Simulation summary

With DFT-LDA, we obtain for AlScY2O6 (#148) (remark: without LO-TO splitting) a highest zone-center phonon of 740 cm⁻¹.